With PET-MAD-S 1.6 (machine-learned potential), we obtain for tetragonal BeMgSnSiP₄ [I4̄] a lowest ω_opt(Γ) (< 0 if imaginary) of 123.9 cm⁻¹.

Calculations on BaPt2Zn2 [I4/mmm] with CHGNet 0.3.0 (machine-learned potential) yield a lowest ω_opt(Γ) (< 0 if imaginary) of 27.42 cm⁻¹.

Calculations on cubic Cu₂Ge [Fm3̄m] with LDA yield a lowest ω_opt(Γ) (< 0 if imaginary) of 152.9 cm⁻¹.

With r²SCAN+rVV10, we obtain for monoclinic Pb₂ZnO₂I₂ [C2/m] a lowest ω_opt(Γ) (< 0 if imaginary) of 52.19 cm⁻¹.

With r²SCAN, we obtain for TaAlCo4 [F-43m] (on the lattice of TaNiCo4) a lowest ω_opt(Γ) (< 0 if imaginary) of 41.04 cm⁻¹.

Calculations on trigonal BaMgPd₂Zn₂ [P3̄m1] (+1% equibiaxial strain in (112̄0)) with HSE06 yield a lowest ω_opt(Γ) (< 0 if imaginary) of 54.67 cm⁻¹.

With PET-MAD-S 1.6 (machine-learned potential), we obtain for trigonal SrPbF₆ (strontium hexafluoroplumbate) [P312] a lowest ω_opt(Γ) (< 0 if imaginary) of 65.51 cm⁻¹.

With MACE-MPA-0 (machine-learned potential), we obtain for trigonal Sn₆STe₅ [P3̄m1] (at the lattice parameters of Pb₆STe₅) a lowest ω_opt(Γ) (< 0 if imaginary) of -83.86 cm⁻¹.